DFT-PBE predicts that a neutral niobium-on-tantalum antisite (Nb_Ta) in ordered Ta0.5Nb0.5Co2 (space group F-43m) (supercell of 24 atoms) has a DOS near E_F (about ±0.4 eV) of 1.538 states/eV per atom, a spin polarisation of the electronic states near the Fermi level of -7.02 % and a largest local magnetic moment (spin contribution) of 0.261 μB.
r²SCAN+rVV10 gives a neutral zirconium vacancy defect (Vac_Zr) (site 2 of 2) in Zr2SiGeO8 (space group I-4) (supercell of 24 atoms) a net magnetic moment of the simulation cell (spin only) of 4 μB and a largest local magnetic moment (spin contribution) of 0.680 μB.
revPBE gives a bromine-for-iodine substitution (Br_I) in PbFCl-type BaFI (on 1 of 8 sublattice sites) (remark: doubtful: it includes the strain energy of another functional's geometry) a substitutional energy of -0.55 eV.
DFT-PBEsol gives the (11-20) surface of β-NaS (space group P63/mmc) (4.5 Å film) a mean nearest-neighbour (NN) spacing of 2.422 Å, a z_max − z_min of the slab's atomic positions of 2.450 Å and a smallest interatomic separation of 2.153 Å.